Simulation summary

| Formula | Space group | Case | Functional | Result | expt. |
|---|---|---|---|---|---|
| Fe14CoNi | I4/mmm | - | GGA-PBEsol | lattice constant a 5.598 Å; lattice constant c 11.22 Å; density 8.499 g/cm³; mean distance to the nearest neighbour 2.420 Å; shortest distance from Ni to its first shell of neighbours 2.439 Å; longest distance from Ni to its first shell of neighbours 2.439 Å | - |
| TaCrW | P-4m2 | - | r2SCAN meta-GGA | lattice constant a 5.115 Å; lattice constant c 7.117 Å; density 14.87 g/cm³; mean distance to the nearest neighbour 2.592 Å | - |
| Sc$_{2}$STe$_{2}$ | R-3m | -0.8% isotropic strain within the (0001) plane | r2SCAN+rVV10 | lattice constant a 3.895 Å; lattice constant c 29.50 Å; density 4.846 g/cm³; mean distance to the nearest neighbour 2.777 Å; shortest distance from S to its first shell of neighbours 2.755 Å; longest distance from S to its first shell of neighbours 2.755 Å | - |
| triuranium silicide | I4/mmm | starting from orthorhombic Fmmm | GGA-PBEsol | lattice constant a 5.924 Å; lattice constant c 8.379 Å; density 16.76 g/cm³; mean distance to the nearest neighbour 2.837 Å; shortest distance from U to another atom 2.762 Å | U3Si (I4/mcm): density 15.3 g/cm³ (theoretical density) |
| V3Cr4 | R-3 | - | r2SCAN meta-GGA | lattice constant a 10.79 Å; lattice constant c 4.995 Å; density 7.144 g/cm³; mean distance to the nearest neighbour 2.480 Å; shortest distance from Cr to its first shell of neighbours 2.474 Å; longest distance from Cr to its first shell of neighbours 2.522 Å | - |
| cubic Ba$_{2}$BiTaO$_{6}$ | - | - | GGA-PBEsol | lattice constant a 8.574 Å; density 8.015 g/cm³; mean distance to the nearest neighbour 2.226 Å; shortest distance from Bi to another atom 2.303 Å | - |
| ordered Ga$_{0.25}$Sc$_{0.75}$N | Imm2 | - | r2SCAN meta-GGA | lattice constant a 3.581 Å; lattice constant b 9.085 Å; lattice constant c 6.356 Å; density 4.186 g/cm³; mean distance to the nearest neighbour 2.057 Å | - |
| Ga$_{3}$Al$_{5}$Sb$_{7}$As | R3m | - | r2SCAN meta-GGA | lattice constant a 4.318 Å; lattice constant c 84.58 Å; density 4.638 g/cm³; mean distance to the nearest neighbour 2.626 Å | - |
| ZrSn$_{2}$PtS$_{8}$ | P3m1 | +2% strain applied along the [1-100] axis | r2SCAN+rVV10 | lattice constant a 3.683 Å; lattice constant c 22.77 Å; density 4.902 g/cm³; mean distance to the nearest neighbour 2.523 Å; shortest distance from S to its first shell of neighbours 2.410 Å; longest distance from S to its first shell of neighbours 2.592 Å | - |
| C$_{10}$H$_{6}$As$_{4}$O$_{4}$ | Fmmm | -2.4% isotropic strain within the (001) plane | r2SCAN+D3(BJ) | lattice constant a 6.330 Å; lattice constant b 11.59 Å; lattice constant c 18.41 Å; density 2.409 g/cm³; mean distance to the nearest neighbour 1.272 Å; shortest distance from H to its first shell of neighbours 0.973 Å | - |
| Co2PtNi | P4/mmm | - | GGA-PBEsol | lattice constant a 3.579 Å; lattice constant c 3.653 Å; density 13.19 g/cm³; mean distance to the nearest neighbour 2.531 Å; shortest distance from Pt to its first shell of neighbours 2.531 Å; longest distance from Pt to its first shell of neighbours 2.557 Å | - |
| CH$_{7}$P$_{7}$O$_{4}$ | Pc | under 4.5 GPa pressure | rVV10 | lattice constant a 3.638 Å; lattice constant b 8.233 Å; lattice constant c 15.46 Å; density 2.156 g/cm³; mean distance to the nearest neighbour 1.496 Å; shortest distance from P to its first shell of neighbours 1.412 Å | - |
| Na5AgAs2S8 | Pm | +1.5% uniaxial strain along [010] | r2SCAN meta-GGA | lattice constant a 6.799 Å; lattice constant b 8.218 Å; lattice constant c 7.411 Å; density 2.523 g/cm³; mean distance to the nearest neighbour 2.364 Å; shortest distance from Na to its first shell of neighbours 2.688 Å | - |
| RbNbH6 | Pmmm | at 2.5 GPa | r2SCAN+D3(BJ) | lattice constant a 3.283 Å; lattice constant b 3.716 Å; lattice constant c 6.897 Å; density 3.640 g/cm³; mean distance to the nearest neighbour 1.885 Å; mean distance from the Nb site to its 8 nearest neighbours 1.885 Å | - |
| chalcopyrite copper aluminum ditelluride | - | +1.5% isotropic strain within the (001) plane | HSE06 hybrid DFT | lattice constant a 6.162 Å; lattice constant c 11.81 Å; density 5.121 g/cm³; mean distance to the nearest neighbour 2.627 Å; shortest distance from Al to its first shell of neighbours 2.641 Å; longest distance from Al to its first shell of neighbours 2.641 Å | unstrained CuAlTe2 (chalcopyrite, I-42d): a = 5.976, c = 11.8 Å (298 K), density 5.5 g/cm³ |
| Ti$_{2}$TaMoC$_{3}$ | P-1 | -0.5% isotropic strain within the (010) plane | r2SCAN meta-GGA | lattice constant a 5.302 Å; lattice constant b 6.155 Å; lattice constant c 6.124 Å; density 8.302 g/cm³; mean distance to the nearest neighbour 2.103 Å; shortest distance from C to its first shell of neighbours 2.084 Å | - |